DFT results

Ba2CuFeO3S (P4/nmm, tetragonal) (biaxially strained by -3.6% in the (100) plane) was studied in MACE-MPA-0 (machine-learned potential), where its energy relative to the unstrained cell equals 19.00 meV/atom and its mean in-plane stress, positive in tension equals -5.264 GPa. Within HSE06, Fe7Sn (I4/mmm) (on the lattice of Fe7Ge) is found to have a density of states within about 0.2 eV of the Fermi level of 0.473 states/eV per atom, a spin polarisation near the Fermi level of -54.83 % and a largest spin moment on one atom of 3.083 μB. Within r²SCAN, Mn4P3 (C2/m, monoclinic) (at p = 9 GPa) is found to have a net moment of 1.31 μB/atom. Within r²SCAN, Mn2Ga2Si (P-3m1) is found to have a net moment of 0.96 μB/atom. Sc5GaN6 (C2/m) (+1% biaxial strain in the (001) plane) was studied in PET-MAD-S 1.6 (machine-learned potential), where its energy relative to the unstrained cell equals 3.187 meV/atom and its mean in-plane stress, positive in tension equals 4.546 GPa. Within vdW-DF-cx, La2AuCdSi2 (P-6m2, hexagonal) (constrained to the La2AuZnSi2 lattice) is found to have a density of states within about 0.2 eV of the Fermi level of 0.832 states/eV per atom. Within PBEsol, Zr8Ru3Pd (P4/mmm, tetragonal) is found to have a calculated band gap of 0.00 eV. Within r²SCAN, Ru2PdNi3GeSi2 (Amm2, orthorhombic) (ordered, space group Amm2, 67% unlike pairs) is found to have a volume of 12.4 Å³/atom.